SiO2 on (1-100) GaN, Ga atom (bonded to 1 H at 1.54 Å and 3 N at 1.96 to 2.01 Å; bonded to the added H; 0.7 Å into the GaN from the interface) at an N vacancy with added 2 H (charge +1; 0.3 Å into the amorphous SiO2 from the interface) in a stack
functional: HSE06 ΔSCF
remark: atoms' shifts narrowly missed their lab check; one small model of the interface; atoms move off their sites; a lower structure may be missing
core-level Ga 2p binding-energy shift (relative to the mean line inside the GaN without the defect): 0.25 eV